Calculated properties

## FrBiO3 (space group R-3)
r2SCAN results
E_f: -1.2 eV atom⁻¹

## Cs3PbHg2F9 (space group P-3m1)
r2SCAN results
E_f: -2.4 eV atom⁻¹

## TiTaP (space group Pnma)
r2SCAN results
E_f: -1.0 eV atom⁻¹

## C24H22CuN4O4 (space group P-1)
r²SCAN+rVV10 results
E_f: -0.1 eV atom⁻¹

## CaSn2Cl6 (space group P21/c)
r²SCAN+rVV10 results
E_f: -1.7 eV atom⁻¹

## K5AuP2 (space group P63/mmc)
r²SCAN+rVV10 results
E_f: -0.5 eV atom⁻¹

## CaY3Ga2 (space group Pmc21)
r2SCAN results
E_f: -0.5 eV atom⁻¹

## KMo2O2(PO4)(P2O7) (space group C2/c)
r²SCAN+U results
E_f: -2.3 eV atom⁻¹

## ScNiRuSi2 (space group I-4m2)
r2SCAN results
E_f: -0.8 eV atom⁻¹

## CuMn3Cr2(PO4)6 (space group P1)
r²SCAN+U results
E_f: -2.2 eV atom⁻¹

## La2Co2Br (space group P-6m2)
r2SCAN results
E_f: -0.7 eV atom⁻¹

## GdSeAt (space group Pmmn)
r²SCAN+rVV10 results
E_f: -1.8 eV atom⁻¹

## Mg2Cu4Au3 (space group C2/m)
r2SCAN results
E_f: -0.2 eV atom⁻¹

## CsRb2ThI8 (space group P2/m)
r²SCAN+rVV10 results
E_f: -1.5 eV atom⁻¹

## Ca3GeTe4 (space group Pmn21)
r²SCAN+rVV10 results
E_f: -1.4 eV atom⁻¹

## Y3ZrNi8 (space group R3m)
r2SCAN results
E_f: -0.4 eV atom⁻¹